Calculated properties

Compound, Symmetry, Method, Result
Nb3PoBr7, P3m1, HSE06, theoretical minimum direct energy gap 1.43 eV; theoretical Eg (with SOC) 1.34 eV; theoretical direct band gap with SOC 1.36 eV
Y2Os2Ge2B, C2/m, r²SCAN, volume 18 Å³/atom
MgMnTe₄, P2₁/c, r²SCAN+rVV10, principal EFG component Vzz at the Mg site 0.24 ×10²¹ V/m²; ηQ(Mg) 0.61; absolute value of eQV_zz/h at the magnesium nucleus 1.18 MHz; position of the highest-frequency peak in the magnesium NQR spectrum 0.332 MHz; principal EFG component Vzz at the Mn site 0.71 ×10²¹ V/m²; ηQ(Mn) 0.07
CrRh₅Zn₂, I4/mmm, r²SCAN, "absorption cross section per particle volume (C_abs/V) for a small sphere immersed in water, 400 to 700 nm 9.2 μm²/μm³; absorption cross section per particle volume (C_abs/V) for a small sphere immersed in water, 700 to 1350 nm 2.8 μm²/μm³"
Na5NiO2S, P4/mmm, r²SCAN, electron occupation of the 3d subshell per nickel atom 8.5; normalized first moment of the occupied Ni 3d projected density of states about the VBM -1.78 eV; electron occupation of the 2p subshell per oxygen atom 5.3; normalized first moment of the occupied O 2p projected density of states about the VBM -3.77 eV; electron occupation of the 3p subshell per sulfur atom 5.4; normalized first moment of the occupied S 3p projected density of states about the VBM -2.33 eV
AgAu₂Sb, Pmc2₁, r²SCAN, electronic DOS at the Fermi energy 0.33 per eV per atom
CuFr₂MnS₄, Fddd, r²SCAN+rVV10, magnitude of the spin contribution to the manganese magnetic moment in the presence of SOC 2.10 Bohr magnetons; total spin moment (SOC included) 2.00 μB per formula unit
Er2TeSe2, Immm, r²SCAN+rVV10 shifted to the HSE06 gap, long-wavelength refractive index 2.63; high-frequency dielectric constant 6.92; real part of the complex refractive index at 589 nm 2.94; birefringence in the long-wavelength limit 0.188; refractive-index anisotropy at 589 nm 0.318; threshold energy for direct absorption of 1 per micrometer 2.59 eV